Simulation summary

SevenNet-l3i5 (machine-learned potential) gives YNbCoAu (Amm2) (-0.75% uniaxial strain along [001]) a V/N of 19.1 A^3/atom.
r2SCAN meta-GGA gives CaPbTi2O6 (#99) a V/N of 12.2 A^3/atom.
GGA-PBEsol gives CrFe3O6 (#146) (remark: doubtful: the gap is so narrow that the bands may be inverted) a me* of 2.73 m_0.
PBE+SOC predicts that wurtzite Si0.5Ge0.5 has a calculated E_gap of 0.37 eV. When Si0.5Ge0.5 (alloy, amorphous) is measured, the optical gap is 1.43 eV (film, hydrogenated a-Si,Ge:H, about 50 at.% Ge, magnetron sputtered, Tauc plot).
PET-OMAD-S (machine-learned potential) gives Nb2WMo2 (#166) a heat of formation of -0.07 eV per atom.
rSCAN gives V3Ge (#194) (remark: doubtful: it includes the strain energy of another functional's geometry) a heat of formation of -0.25 eV per atom. Experiment gives V3Ge (cubic, Pm-3n) a formation enthalpy of -141.2 kJ/mol (298 K).
r2SCAN meta-GGA predicts that RuNiSi2 (P4/mmm) (at 6 GPa) (remark: without LO-TO splitting) has an ω_max(Γ) of 473 1/cm.
GGA-PBE predicts that Y4MgZnSe8 (#216) (at 2 GPa) has a directionally averaged hole effective mass (harmonic mean) of 0.407 m_0.